First-principles data

bixbyite In2O3 (Ia-3), Na on In's site, on the In site with 6 O neighbours at a mean 2.19 Å, net spin 1 μB at charge +1 and 0 μB at charge 0 by HISS (remark: the same atoms are lower as another defect; such values missed their lab check) → full width at half maximum of the emission band at 0 K for electron capture at charge +1 0.52 eV
α-quartz SiO2(10-10) with 7.6 vicinal silanols per nm², ordered monolayer of the silanetriol C10H7F17O3Si (O-H* + R-Si(OH)3 → O-Si(OH)2R* + H2O, R = 1H,1H,2H,2H-perfluorodecyl) by r2SCAN+rVV10 on rev-vdW-DF2 geometries (remark: not checked against measurements; the silanes aren't cross-linked; a small difference, which magnifies errors) → differential reaction energy per molecule from 2.55 to 3.82 molecules/nm² (negative = favorable) -1.5 eV
Ga7AlAs8 (F-43m, cubic), cobalt dopant on an aluminum site, alloy with an ordered atomic arrangement by r²SCAN → cobalt Bader net charge at a total defect charge of 0 0.49 e, cobalt Bader net charge at a total defect charge of -1 0.53 e
reaction MoOCl4(g) + 4/3 Al(CH3)3(g) → Mo(s) + 4/3 AlCl3(g) + CO(g) + 3/2 H2(g) + 3 CH3(g) by optB88-vdW//rev-vdW-DF2 (remark: this method missed its lab check, putting depositions too far uphill) → electronic reaction energy ΔEr 4.21 eV, reaction Gibbs energy at 200 °C with all gaseous species at partial pressures of 1 bar 0.87 eV, reaction Gibbs energy at 300 °C with all gaseous species at partial pressures of 1 bar 0.29 eV, reaction Gibbs energy at 400 °C with all gaseous species at partial pressures of 1 bar -0.29 eV